Formula; Space group; Case; Method; Remark; Result; measured
rhombohedral AlS2Sn; R-3m, rhombohedral; -; SCAN; -; "D(E) averaged from about 0.2 eV below to about 0.2 eV above EF 0.165 states/eV per atom; mean Fermi velocity ⟨vF⟩ 9.186 10⁵ m/s"; -
tetragonal KNi2Se2; I4/mmm, tetragonal; -; rev-vdW-DF2; -; D(E) averaged from about 0.2 eV below to about 0.2 eV above EF 1.145 states/eV per atom; -
trigonal ordered WSe1.5Te0.5; P3m1, trigonal; -; DFT-HSE06; -; calculated band gap 1.32 eV; -
rhombohedral F6GaLa; R-3, rhombohedral; -; DFT-PBEsol; doubtful; "ρ 3.725 g/cc; lattice parameter a 5.845 Å; c-axis lattice parameter 14.58 Å"; -
rhombohedral FeO3V; R3, rhombohedral; -; DFT-r2SCAN; -; "D(E) averaged from about 0.2 eV below to about 0.2 eV above EF 0.477 states/eV per atom; near-EF spin polarization 20.56 %; largest single-site spin moment (m_max) 3.897 μB"; -
Sc3GaN4; Cmmm; -; DFT-PBEsol; -; calculated band gap 0.39 eV; -
Nb9Fe2Ru; C2/m; +2% biaxial strain in the (001) plane, other dimensions held; optB88-vdW; -; D(E) averaged from about 0.4 eV below to about 0.4 eV above EF 0.886 states/eV per atom; -
rock-salt BaO; Fm-3m, cubic; -; r2SCANh; -; calculated band gap 3.10 eV; band gap = 4.2 eV (single crystal)
chalcopyrite BeGeN2; -; biaxial ε∥ = +1.6%, (001) plane; TM; -; volume 9.4 A^3/atom; -
orthorhombic Au3BaPt2; Cmmm, orthorhombic; -; HSE12s; -; "D(E) averaged from about 0.4 eV below to about 0.4 eV above EF 0.224 states/eV per atom; ω_max(Γ) of the simulation cell 179.1 cm-1; mixing energy relative to BaPt5 and BaAu5 in the P6/mmm structure -62.01 meV/atom"; -
cubic MoRuZr2; Fm-3m, cubic; -; PET-OMAD-S (machine-learned potential); -; "polycrystalline shear modulus in the Voigt-Reuss-Hill approximation 42.46 GPa; Hill Young's modulus EH 116.8 GPa; elastic stiffness coefficient c11 248.3 GPa; elastic stiffness coefficient c12 111.4 GPa; elastic stiffness coefficient c44 30.53 GPa; Poisson's ratio (Voigt–Reuss–Hill average) 0.376"; -
orthorhombic GaInN4Sc2; Cmmm, orthorhombic; biaxial ε∥ = +2.4%, (100) plane; DFT-PBEsol; -; "strain energy 16.33 meV/atom; average of the two in-plane principal stresses (tension taken as positive) 9.800 GPa"; -
NbAgCo4; F-43m; -; DFT-PBEsol; -; "D(E) averaged from about 0.2 eV below to about 0.2 eV above EF 1.414 states/eV per atom; near-EF spin polarization -57.15 %; polycrystalline shear modulus in the Voigt-Reuss-Hill approximation 97.06 GPa; Hill Young's modulus EH 254.2 GPa; elastic stiffness coefficient c11 336.7 GPa; elastic stiffness coefficient c12 165.3 GPa"; -
tetragonal Au4Ti; I4/m, tetragonal; biaxial ε∥ = +0.8%, (110) plane; DFT-r2SCAN; without LO-TO splitting; ω_max(Γ) 198 cm-1; -
Cu2ZnCdV2O8; C2/m; -; PET-MAD-S 1.6 (machine-learned potential); -; Debye temperature from elastic wave velocities 409.2 K; -
cubic InMgPdRu; F-43m, cubic; biaxial ε∥ = -0.8%, (111) plane; DFT-HSE06; -; "D(E) averaged from about 0.2 eV below to about 0.2 eV above EF 0.306 states/eV per atom; mean Fermi velocity ⟨vF⟩ 7.691 10⁵ m/s; strain energy 1.989 meV/atom; average of the two in-plane principal stresses (tension taken as positive) -2.521 GPa"; -